First-principles data

Q: What does HSE06 ΔSCF on r2SCAN+rVV10 geometries give for a C atom (in a molecule with no bond to the surface; bonded to H, N and 2 C; one of 2 alike) of intact adsorbed SiH3(NiPr2) on amorphous SiO2 with 4.1 OH per nm² (coverage 0.69 per nm²) (remark: its lab check passed, but had no case like this; one small patch, and a learned potential made the glass; the surface is metastable, as it has a lower form; at best metastable, as a reacted form is lower)?
A: The C 1s core ionization energy (relative to the vacuum level of the surface with no adsorbate, calibrated using one experimental peak) is 291.54 eV.

Q: What does PBEsol ΔSCF on r2SCAN+rVV10 geometries give for an O atom (bonded to H and C, and to Ti of the surface) of intact adsorbed HCOOH on clean C54-TiSi<sub>2</sub>(001) (coverage 0.64 per nm²) (remark: not checked against measurements; the thin slab distorts; the surface is metastable, as it has a lower form)?
A: The O 1s CLS with the bare substrate's work function added, vs. gaseous HCOOH (O site bonded to H and C) is -2.96 eV.

Task: estimate the DFT-HSE06 result for aluminum substituted for tungsten in a stack of amorphous SiO<sub>2</sub> sandwiched between W(110) electrodes with 1.8 extra oxygen atoms per square nanometer (in the electrode's outer plane at interface 1, at a site bonded to 2 O + 8 W, 8.8×10¹³ per cm²) (remark: one site in one model; only its sign was checked against measurements).
Answer: electron injection barrier shift (positive = EWF increase) 0.05 eV

Q: What does RPBE ΔSCF on r2SCAN+rVV10 geometries give for a surface Rh atom (bonded to 9 Rh, and to Cl of the adsorbate; level with the adsorbate-free surface's top heavy atom; one of 3 alike) beside reacted HCl (split into Cl (on Rh) and H (on Rh)) on pristine rhodium (111) substrate (coverage 1.01 per nm²) (remark: other products may be lower)?
A: The Rh 3d5/2 BE (vs. E<sub>F</sub>, one-point calibration to experiment) is 306.88 eV and the ΔE<sub>B</sub>(Rh 3d5/2) relative to the substrate line is -0.34 eV.

Task: estimate the ωB97M-V/SMD//B3LYP-D4 result for the scission of the Si–O bond in the borosilicate glass model cluster SiF<sub>3</sub>-OB(OH)<sub>2</sub> by aqueous HF<sub>2</sub>⁻ (3 further explicit waters, etchant at 1 mol/L, an alternative to the lowest path found, associative path) (remark: this method missed its lab check; rough, as a constrained structure stands in for a saddle).
Answer: overall free-energy barrier ΔG‡ (25 °C, largest climb from the reactants or any earlier minimum) 19.4 kJ mol⁻¹

Task: estimate the transition-state theory on HSE06-D3(BJ)//r2SCAN+rVV10 result for a full inhibitor layer of (dimethylamino)trimethylsilane (bound by SiMe3(NMe2) → SiMe3(NMe2)*) on a-Al<sub>2</sub>O<sub>3</sub> with 7.2 F/nm² (1.11 nm² cell, 0.9 molecules per nm²) (remark: r2SCAN+rVV10 missed its lab check on layers' densities and losses; one more molecule would fit; one patch of a glass that a learned potential made; the slab has a lower form).
Answer: base-10 logarithm of the rate constant for desorption of the intact molecule in s⁻¹ at 150 °C -1.2, base-10 logarithm of the rate constant for desorption of the intact molecule in s⁻¹ at 250 °C 2.9, base-10 logarithm of the rate constant for desorption of the intact molecule in s⁻¹ at 350 °C 5.6 and base-10 logarithm of the rate constant for desorption of the intact molecule in s⁻¹ at 450 °C 7.5

Q: What does rev-vdW-DF2 give for Cl_Sc in ScSi(010) (Sc termination, depth 2.6 Å) (axes c < a < b, Cl relaxes off the site) (remark: run without spin, though it may be magnetic; a whole plane shifted sideways, so it may depend on the slab's size)?
A: The perpendicular height of chlorine measured from the outermost atoms of the clean surface is -3.30 Å, the off-site displacement of Cl is 1.37 Å, the Cl–Sc NN distance is 2.55 Å, the Cl–Si NN distance is 2.59 Å, the partial charge on Cl from Bader analysis is -0.79 e and the maximum atomic displacement d<sub>max</sub> in the host is 0.44 Å.

Q: What does ωB97M-V//ωB97X-D3(BJ) give for the gas-phase ion-pair formation e⁻ + C2HF5 → CF3⁻ + CHF2⁺ + e⁻ (parent molecule: pentafluoroethane) (remark: not checked against measurements)?
A: The thermochemical onset at 0 K is 10.89 eV.

Q: What does rev-vdW-DF2 on r2SCAN+rVV10 geometries give for a single Co atom on unsupported graphene with a 5-7-7-5 Stone-Wales defect (remark: not checked against measurements)?
A: The energy barrier for passing through the monolayer from the landing site is 2.43 eV.

Q: What does harmonic transition-state theory on optB88-vdW//rev-vdW-DF2 give for the splitting of Ta(CH<sub>3</sub>O)<sub>5</sub>* into Ta(CH<sub>3</sub>O)<sub>4</sub>* and CH<sub>3</sub>O* on the Al<sub>3</sub>Ta(110) surface with aluminum as the outermost layer (remark: the same calculation in rev-vdW-DF2 missed its lab check on barriers; no saddle, as the path falls straight to the products)?
A: The log10 of the forward rate constant in s⁻¹ at 200 °C is 7.0, the log10 of the forward rate constant in s⁻¹ at 300 °C is 7.8, the log10 of the forward rate constant in s⁻¹ at 400 °C is 8.3, the base-10 logarithm of the per-site reverse rate constant in s⁻¹ at 300 °C and unit coverages is 6.8 and the common logarithm of the reaction probability per molecule striking the surface from the gas at 300 °C is 0.0.

Q: What does RPBE ΔSCF on r2SCAN+rVV10 geometries give for a surface Co atom (bonded to H and 9 Co, and to Ge of the adsorbate; 0.1 Å above the adsorbate-free surface's top heavy atom; one of 3 alike) beside reacted GeH4 (split into GeH (on Co) and 3 × H (on Co)) on bare Co(0001) (coverage 1.19 per nm²) (remark: its lab check passed, but had no case like this; other products may be lower; about the mean of a spin-split line)?
A: The ΔE<sub>B</sub>(Co 2p3/2) relative to the substrate line is -0.10 eV.

Task: estimate the PBE0-D3(BJ) on r2SCAN+rVV10 geometries result for the reaction P-O + H2O → P-OH + H-O of one molecule with one P-O bond in P2O5-SiO2 glass with an atomic ratio Si:P of 8:1 (model composition Si<sub>32</sub>P<sub>4</sub>O<sub>74</sub>) (at one 1.54 Å bond picked as typical, with the attacked P bonded to 4 O, and the leaving O to 1 P and 1 Si at an angle of 157° to the bond) (remark: the glass is a bond-switching model; the highest of 2 saddles; the H passes by way of another atom; a higher saddle may lie on the way).
Answer: calculated band gap E<sub>g</sub> at Γ for the transition structure 7.38 eV

Task: estimate the r2SCAN+rVV10 with HSE06 band edges result for K on Mo's site in 2H-MoS2 in P63/mmc (in the growth that favours it most, with chemical potentials relative to the elements of -2.29 eV for K and -2.79 eV for Mo) (remark: not converged with the cell's size; not checked against measurements).
Answer: ΔE<sub>f</sub>(q = 0) with the Fermi energy at the VBM 6.87 eV and ΔE<sub>f</sub>(q = -1) with the Fermi energy at the VBM 7.24 eV

Q: What does RPBE//rev-vdW-DF2 give for the elementary step *AlH(N(CH<sub>3</sub>)<sub>3</sub>) → *Al(N(CH<sub>3</sub>)<sub>3</sub>) + *H on the Al/Ir termination of IrAl(110) (remark: a bond is so stretched that an adsorbate may be little more than its pieces)?
A: The activation barrier relative to the adsorbed reactant is 0.05 eV.

Task: estimate the binary-encounter-Bethe (BEB) theory on Hartree-Fock orbitals with an ωB97M-V threshold result for gaseous NbF5(NH3) (name: amminepentafluoroniobium) (remark: not checked against measurements; Hartree-Fock's electronic state may differ from DFT's).
Answer: maximum total electron ionization cross section σ<sub>max</sub> 10.3 Å² and electron ionization (EI) cross-section peak energy 118 eV

Task: estimate the DFT-HSE06 result for a Si atom (bonded to 4 Si at 2.35 to 2.36 Å; 7.2 Å into the Si from the Si/SiO2 interface at the channel's upper face) in a stack of HfO<sub>2</sub>/SiO<sub>2</sub> (IL)/Si(001) (remark: one small model of the interface).
Answer: net charge on Si from ground-state IAO population analysis 0.00 e